Formula & Space group & Functional & Formation energy from the elements [eV per atom] \\
\hline
CdS$_{2}$O$_{7}$ (cadmium disulfate) & P2$_{1}$/c & r2SCAN & -1.42 \\
KZnP & P63/mmc & r2SCAN+rVV10 & -0.58 \\